DFT results

With transition-state theory on ωB97M-V//r²SCAN+rVV10, we obtain for the reaction [C4H9S]* + Hf(NMe2)4 → NMe2* + [C4H9S]Hf(NMe2)3 (Hf(NMe2)4 = tetrakis(dimethylamido)hafnium) at a full inhibitor layer of butanethiol (bound by BuSH → C4H9S* + H*; 0.7 per nm²) on dried amorphous SiO2, with strained, exposed Si and 1.4 free OH per nm² (1.45 nm² cell, gas at 10 Pa) (remark: not checked against measurements; an unconfirmed saddle; one patch of a glass that a learned potential made; the separated products may be too high; the slab has a lower form; with estimated vibrations) a log10 of the site-normalised net rate (s⁻¹) at 150 °C, parallel reactions not considered of -8.7, a log10 of the site-normalised net rate (s⁻¹) at 250 °C, parallel reactions not considered of -4.8 and a log10 of the site-normalised net rate (s⁻¹) at 350 °C, parallel reactions not considered of -4.9. With r²SCAN ΔSCF on r²SCAN+rVV10 geometries, we obtain for a C atom (in C8H13Pt; bonded to 3 H and C) of the adsorbed product of the step Pt(MeCp)Me3 → Pt(MeCp)Me2* + Me* on bare Ir(111) (coverage 0.98 per nm²) (remark: not checked against measurements; the product may have lower forms) a core-level C 1s binding-energy shift (relative to C bonded to 3 H and C in gaseous Pt(MeCp)Me3, after adding the adsorbate-free surface's work function) of -0.85 eV, an initial-state part of the C 1s shift (relative to C bonded to 3 H and C in gaseous Pt(MeCp)Me3, after adding the adsorbate-free surface's work function) of 1.35 eV and a final-state (screening) part of the C 1s shift (relative to C bonded to 3 H and C in gaseous Pt(MeCp)Me3, after adding the adsorbate-free surface's work function) of -2.20 eV. Calculations on the gas-phase reaction WOCl4 → WCl4 + O with a collision-limit estimate on r²SCAN-D4//PBE0-D3(BJ) (remark: not checked against measurements) yield a log10 of the upper limit to the high-pressure-limit rate constant (s⁻¹) at 200 °C of -49.4, a log10 of the upper limit to the high-pressure-limit rate constant (s⁻¹) at 300 °C of -37.7 and a log10 of the upper limit to the high-pressure-limit rate constant (s⁻¹) at 400 °C of -29.6. With rev-vdW-DF2, we obtain for the reaction Ru(acac)2(CO)2(g) + 4/3 Al(CH3)3(g) → RuAl(s) + 1/3 Al(acac)(CH3)2(g) + 5/3 CH3CCC(CH3)O(g) + 17/6 CO(g) + 5/2 CH4(g) + 5/6 H2O(g) (acac: acetylacetonate) (remark: this method missed its lab check, putting depositions too far uphill) a reaction energy without zero-point or thermal corrections of 3.45 eV, a ΔG_rxn (200 °C, each gas at 1 bar) of -1.02 eV, a ΔG_rxn (300 °C, each gas at 1 bar) of -1.88 eV and a ΔG_rxn (400 °C, each gas at 1 bar) of -2.72 eV. With HSE06, we obtain for an O vacancy with added H near the interface of amorphous HfO2 on amorphous In2O3 (2.4 Å into the amorphous In2O3 from interface 1) (remark: one site in one model; the passivant doesn't stay bonded at the defect) a net spin magnetic moment in charge state +3 of 0.00 μ_B, a closest-neighbor bond length of the H atom, to O, charge state +3 of 0.967 Å and an IAO charge of the H atom, charge state +3 of 0.39 e. With LAK on r²SCAN geometries, we obtain for an O atom (bonded to 4 Zn; 3.25 Å from the defect) at an O vacancy (charge 0; the missing O was bonded to 4 Zn; nearest metals Zn at 1.6 Å, Zn at 1.7 Å, Zn at 1.7 Å, Zn at 1.9 Å and Zn at 3.7 Å) in non-crystalline Ga-Zn oxide of metal composition Ga:Zn = 1:5 (remark: such values missed their lab check; a learned potential made the glass) a ¹⁷O NMR quadrupolar coupling parameter C_Q of 4.31 MHz. Calculations on gaseous Rh(thd)(CO) (name: carbonyl(2,2,6,6-tetramethyl-3,5-heptanedionato)rhodium) with ωB97M-V without VV10//ωB97X-D3(BJ) (remark: not checked against measurements) yield a static isotropic electronic polarizability α_iso of 29.2 Å^3. With rev-vdW-DF2//r²SCAN+rVV10, we obtain for an inhibitor layer of butanethiol (bound by BuSH + OH* → C4H9S* + H2O) on amorphous Ta₂O₅ film surface with an areal OH density of 4.7/nm² (surface cell area 1.27 nm²) (remark: r2SCAN+rVV10 missed its lab check on layers' densities and losses; one patch of a glass that a learned potential made; the full layer is unfavourable at 200 °C and 100 Pa; the slab has a lower form) a differential adsorption reaction energy per molecule, 2.4 → 3.1 molecules/nm² (negative = exothermic) of -0.05 eV and a differential adsorption reaction energy per molecule, 3.1 → 3.9 molecules/nm² (negative = exothermic) of 0.43 eV. Calculations on the reaction O-H* + Ru(tmm)(CO)3 → O-Ru(CO)3(tmm·H)* (Ru(tmm)(CO)3 = tricarbonyl(trimethylenemethane)ruthenium) at a full inhibitor layer of acetic acid (bound by AcOH + OH* → C2H3O2* + H2O; 3.8 per nm²), less one molecule per cell, on Ru(0001) surface covered by disordered RuO₂ with 3.8 OH/nm² (Ru native-oxide model) (surface cell area 1.57 nm²) with r²SCAN+rVV10 (remark: one patch of a glass that a learned potential made; other bonds change too; the reference layer relaxed to a lower form) yield an interatomic distance between the reacting hydrogen and carbon atoms at the transition state of 1.30 Å, an interatomic distance between the reacting ruthenium and oxygen atoms at the transition state of 3.22 Å, an interatomic distance between the reacting oxygen and hydrogen atoms at the transition state of 1.44 Å and an interatomic distance between the reacting ruthenium and carbon atoms at the transition state of 2.42 Å. With LAK on r²SCAN geometries, we obtain for a Ga atom (with a share of the trapped electrons; neighbours O at 1.88, 1.96 and 2.02 Å; nearest metal Ga at 2.51 Å; 1.89 Å from the defect) at an O vacancy (charge 0; the missing O was bonded to 3 Ga; nearest metals Ga at 1.2 Å, Ga at 1.9 Å, Ga at 2.5 Å, Ga at 3.3 Å and Ga at 3.4 Å) in non-crystalline Ga₂O₃ (remark: such values missed their lab check; a learned potential made the glass; includes a lasting rearrangement of the glass; the sign means little, as η is near 1) a NQCC C_Q for Ga-71 of -31.0 MHz and an EFG asymmetry parameter η of 0.99. Calculations on a 5-atom Au cluster on bare MgO(100) (unreacted with the surface) with rev-vdW-DF2 (remark: the same calculation in r2SCAN+rVV10 missed its lab check; the program warned about an electronic state; the flat form isn't level) yield an energy of the heaped or upright form less the flat-lying form of -0.23 eV. With r²SCAN+rVV10, we obtain for a surface Ni atom (bonded to 6 Al and 4 Ni, and to C of the adsorbate; 0.1 Å below the adsorbate-free surface's top heavy atom; one of 2 alike) beside reacted GaEt3 (split into C4H10Ga (on Al and Ni) and C2H5 (on Al and Ni)) on clean NiAl(110) surface (adsorbed at a surface density of 1.08 × 10¹⁴ per cm²) (remark: other products may be lower) a min. Ni-Al bond distance of 2.43 Å, a largest bonded Ni–Al distance of 2.52 Å, a min. Ni-Ni bond distance of 2.82 Å, an upper end of the Ni–Ni bond-length range of 2.93 Å and a surface–adsorbate Ni–C bond length of 2.36 Å. Calculations on the germanium recoil atom in Ge in Fd3̄m (T = 0 K, 144 atoms, CN = 4 (Ge), initial velocity along [-1 -0.52 -0.09], 43° off the PKA→bonded neighbor vector, impact parameter b = 1.2 Å to Ge 3.8 Å ahead) with r²SCAN molecular dynamics (remark: not checked against measurements; from the kinematics of one head-on collision with a free atom) yield a minimum incident H ion energy to transfer the threshold displacement energy (any surviving defect) of 304 eV, a minimum incident He ion energy to transfer the threshold displacement energy (any surviving defect) of 82.8 eV, a minimum incident B ion energy to transfer the threshold displacement energy (any surviving defect) of 36.4 eV, a minimum incident F ion energy to transfer the threshold displacement energy (any surviving defect) of 24.9 eV, a minimum incident Ar ion energy to transfer the threshold displacement energy (any surviving defect) of 17.9 eV and a minimum incident As ion energy to transfer the threshold displacement energy (any surviving defect) of 16.4 eV. Calculations on a Mo atom (bonded to 2 O and 2 Cl) of intact adsorbed MoO2Cl2 on F/Si(100)-(2×1) (1 ML, one F per dimer atom) (adsorbed at a surface density of 0.85 × 10¹⁴ per cm²) with PBEsol ΔSCF on r²SCAN+rVV10 geometries (remark: its lab check passed, but had no case like this; its calibration, in a metal, may not carry over; a bond of the surface opens; less sure, as electrons probably drifted into a level that the hole pulls down; less sure for a transition metal in a compound) yield a Mo 3d5/2 binding energy (referenced to the vacuum level of the adsorbate-free surface, calibrated to one measured line) of 236.82 eV. Calculations on the O atom (of those within 4 Å) whose 1s level changes most at an O vacancy (charge +2) in amorphous In-Ga-Zn oxide (In:Ga:Zn = 5:1:6) with r²SCAN with a full core hole (remark: such values missed their lab check; a learned potential made the glass; some sites aren't minima in HSE06; some sites include a lasting rearrangement of the glass) yield a center of gravity of the O K-edge absorption spectrum between 528 and 548 eV (broadened by 1 eV, calibrated against the measured peak of ZnO, highest of 16 sites) of 538.88 eV, a 1σ scatter in the centre of gravity of the oxygen K-edge absorption among 16 sites of 0.27 eV, an avg. O K-edge XAS ΔE_onset (16 sites, ref. same atom without defect) of -0.41 eV, a ΔE_onset (O K-edge XAS, same atom with defect minus without, min over 16 sites) of -1.15 eV, a maximum signed shift among 16 sites of the O K-edge NEXAFS onset from that of the same atom in the defect-free cell of 0.06 eV and a 1σ spread in the O K-edge onset shift across 16 sites of 0.34 eV. Calculations on polar orthorhombic (Pca21) ZrO₂ with Y on 6.25% of the cation sites and compensating vacancies on 1.56% of the O sites ((001) film, 0% biaxial strain, Zr₃₀Y₂O₆₃ SQS cell, homogeneous polarization switching with polar and spacer layers interchanged) with GGA-PBEsol (remark: not checked against measurements) yield a barrier height for polarization switching of 33.6 meV per formula unit, a ΔE between final and initial polarization states, E_final − E_initial, with dopants kept on their original sites of 16.6 meV per formula unit and a spontaneous polarisation along c, taken as half the switched charge of 48.3 μC cm⁻². With PBEsol on r²SCAN+rVV10 geometries, we obtain for a free-standing (100)-oriented anatase TiO₂ film (I41/amd, 6 cation layers thick) (uncovered surfaces) (remark: not checked against measurements; these methods wrongly put other TiO2 phases below rutile) an energy with the rutile-structured bulk (P42/mnm) taken as zero of 187.8 meV per cation and a parent-crystal energy referenced to the bulk P42/mnm rutile phase of -63.4 meV per cation. Calculations on a Zn vacancy paired with Al on the Zn site (V_Zn–Al_Zn) in wurtzite ZnO (charge +1, spin 1, about Cs symmetry, nucleus: Al with 4 O at 1.73 to 1.81 Å, part of the defect, 4.8 Å from the atom with the most spin) with PBEsol on HSE06 geometries (remark: the isotropic part lacks core polarization) yield an a_iso(²⁷Al) of -0.42 MHz and a ²⁷Al anisotropic hyperfine constant b (A∥ = a + 2b) of 0.08 MHz. Calculations on gaseous IrI(CO)⁺ (doublet, cation of: carbonyliodoiridium) with ωB97X-D3(BJ) yield an ω_1 (harmonic, 6 modes in ascending order) of 91 cm-1, an ω_2 (harmonic, 6 modes in ascending order) of 264 cm-1, an ω_3 (harmonic, 6 modes in ascending order) of 437 cm-1, an ω_4 (harmonic, 6 modes in ascending order) of 471 cm-1, an ω_5 (harmonic, 6 modes in ascending order) of 550 cm-1 and an ω_6 (harmonic, 6 modes in ascending order) of 2248 cm-1. With HSE06, we obtain for wurtzite GaN with Mg on 2.08% of the cation sites and O on 2.08% of the anion sites (stress-free, one quasi-random Ga47MgN47O cell, single domain) (remark: not checked against measurements) a second-order elastic constant C11 of 361 GPa, a second-order elastic constant C12 of 133 GPa, a second-order elastic constant C13 of 97 GPa, a second-order elastic constant C33 of 392 GPa and a second-order elastic constant C44 of 98 GPa. With transition-state theory with Eckart tunneling on r²SCAN-D4//ωB97X-D3(BJ), we obtain for the gas-phase reaction HfCl4 + Si(OH)(CH3)(OSiH3)2 → Hf(OSi(CH3)(OSiH3)2)Cl3 + HCl (second reactant: a molecular model of a silanol beside a methyl; surface modeled: a low-k organosilicate) (remark: not checked against measurements; another of the model's groups binds in the highest saddle, which may lie too low; overstated, as the saddle lies below the reactants) a log10 k at 100 °C (high-pressure limit, k in cm³ molecule⁻¹ s⁻¹) of -13.2, a log10 k at 200 °C (high-pressure limit, k in cm³ molecule⁻¹ s⁻¹) of -13.9, a log10 k at 300 °C (high-pressure limit, k in cm³ molecule⁻¹ s⁻¹) of -14.3 and a log10 k at 400 °C (high-pressure limit, k in cm³ molecule⁻¹ s⁻¹) of -14.6. With r²SCAN, we obtain for Si substituting for Ti in amorphous Ti₄₇N₃₃O₂₀ (sample mean, one value per site) (remark: not checked against measurements; a learned potential made the glass; sites were chosen for an easy hop of the host's atom) an activation barrier for a jump into an adjacent vacant Ti site of 0.74 eV. Calculations on gaseous RhBr⁻ (doublet, anion of: rhodium monobromide) with B2GP-PLYP-D3(BJ)//ωB97X-D3(BJ) yield an electronic spin-state splitting E_quartet − E_doublet of 0.20 eV. With r²SCAN, we obtain for an O atom (bonded to 2 In, 1 Ga and 1 Zn; to 2 In and 1 Ga without the defect; 3.50 Å from the defect) at interstitial H (charge -1; as a hydroxyl; nearest metals Ga at 2.5 Å, In at 2.7 Å, In at 2.9 Å, In at 2.9 Å and Zn at 3.0 Å) in non-crystalline InGaZnO₄ (remark: such values missed their lab check; a learned potential made the glass; it may ionize in a larger cell; metals trap two of the electrons, and in HSE06 such forms are almost never as stable as charge +1; includes a lasting rearrangement of the glass; the sign means little, as η is near 1) a ¹⁷O NMR quadrupolar coupling parameter C_Q of 3.61 MHz and an EFG asymmetry parameter η of 0.92.